Simulation summary

MoTe₂ (molybdenum(IV) telluride) [P-6m2] by MN12-SX → theoretical maximum gap around the Fermi energy 1.300 eV, theoretical HOMO-LUMO gap 1.300 eV; vs experiment: MoTe2 (phase not stated): band gap 1.0 eV (approximate)
Cd3Zn3S4Te2 [Cm], neutral Cd vacancy (site 3 of 3), 36-atom cell by r2SCAN+D4+SOC → theoretical maximum gap around the Fermi energy 1.098 eV, theoretical HOMO-LUMO gap 0.000 eV
In2Te3 [Cm], Bi substituting for Te (3-fold site), 1 in 21 by DFT-HSE06 → theoretical maximum gap around the Fermi energy 0.901 eV, theoretical HOMO-LUMO gap 0.000 eV; vs experiment: undoped In2Te3 (F-43m): band gap 1.04 eV (298 K, indirect)
TiSn3S6Se2 [P-3m1], neutral S vacancy (site 1 of 3), 36-atom cell by HSE06+D3(BJ) (remark: doubtful: the cells may differ in a second way, such as a distortion that only some of them made, so their differences needn't come from the stated change) → theoretical maximum gap around the Fermi energy 1.157 eV, theoretical HOMO-LUMO gap 1.157 eV